DFT results

LDA gives Cd$_{3}$GeS$_{3}$Te (#38) a direction-averaged hole mass m$_{h}$ (harmonic mean) of 0.659 m_0.
PBEsol predicts that AgZnPS$_{2}$O$_{2}$ (#5) has a direction-averaged hole mass m$_{h}$ (harmonic mean) of 0.943 m_0.